Calculated properties

| crystal | space group | functional | result |
|---|---|---|---|
| fluorite-type PtAl2 | Fm-3m | PBEsol | density of states within about 0.2 eV of the Fermi level 0.396 states/eV per atom; mean Fermi velocity 9.912 10⁵ m/s |
| ZrV2N3 | P-3m1 | vdW-DF2 | density of states within about 0.2 eV of the Fermi level 0.765 states/eV per atom |